DFT results

FeNbSi2 (Pbam); r²SCAN; largest local moment 1.41 μ_B; μ0M 0.00 T; absolute DOS spin polarization at EF 0.00 %; magnetic energy difference ΔE = E_other − EFM (lowest-energy other order) -13 meV per magnetic atom
MnVOF5·4H2O (P1); HSE06+D3 (remark: the magnetic order is undecided); largest local moment 3.27 μ_B; μ0M 0.32 T; magnetic energy difference ΔE = E_other − EFM (lowest-energy other order) 0.0 meV per magnetic atom
BaFe31 (Fm-3m); r²SCAN; largest local moment 2.83 μ_B; μ0M 2.43 T; absolute DOS spin polarization at EF 67 %; magnetic energy difference ΔE = E_other − EFM (lowest-energy other order) 156 meV per magnetic atom
Ni4Cu3LaO12 (Im-3); r²SCAN; largest local moment 0.93 μ_B; μ0M 0.25 T; absolute DOS spin polarization at EF 100 %; magnetic energy difference ΔE = E_other − EFM (lowest-energy other order) 19 meV per magnetic atom
MoSn6La17O36 (P1); r²SCAN (remark: the magnetic order is undecided); largest local moment 1.52 μ_B; μ0M 0.03 T; magnetic energy difference ΔE = E_other − EFM (lowest-energy other order) 0.0 meV per magnetic atom
Sr4Ca11AgO16 (I4/mmm); r²SCAN; largest local moment 0.32 μ_B; μ0M 0.00 T; magnetic energy difference ΔE = E_other − EFM (lowest-energy other order) -2 meV per magnetic atom
Fe3MnBi4O12 (P1); r2SCAN+rVV10; largest local moment 3.74 μ_B; μ0M 0.05 T; magnetic energy difference ΔE = E_other − EFM (lowest-energy other order) -212 meV per magnetic atom
IrTm (Pm-3m); r²SCAN (remark: 4f moments left out; the magnetic order is undecided); largest local moment 0.17 μ_B; μ0M 0.00 T; absolute DOS spin polarization at EF 0.00 %; magnetic energy difference ΔE = E_other − EFM (lowest-energy other order) -3 meV per magnetic atom
Be35IrO36 (P3m1); r²SCAN; largest local moment 1.38 μ_B; μ0M 0.00 T; magnetic energy difference ΔE = E_other − EFM (lowest-energy other order) -2 meV per magnetic atom
Al2FeZr6 (P-62m); r²SCAN; largest local moment 1.46 μ_B; μ0M 0.00 T; absolute DOS spin polarization at EF 0.00 %; magnetic energy difference ΔE = E_other − EFM (lowest-energy other order) -17 meV per magnetic atom
NiCoMg (Cmcm); r²SCAN; largest local moment 1.82 μ_B; μ0M 0.62 T; absolute DOS spin polarization at EF 40 %; magnetic energy difference ΔE = E_other − EFM (lowest-energy other order) 17 meV per magnetic atom
Nb5Ti5Ge6 (Amm2); r²SCAN; largest local moment 0.33 μ_B; μ0M 0.00 T; absolute DOS spin polarization at EF 0.00 %; magnetic energy difference ΔE = E_other − EFM (lowest-energy other order) -7 meV per magnetic atom